Ti2Ag (I4/mmm) by PBEsol => unit-cell parameter a 2.883 Å, unit cell dimension c 11.93 Å [measured: a = 2.95 Å (MoSi2 type (C11b))]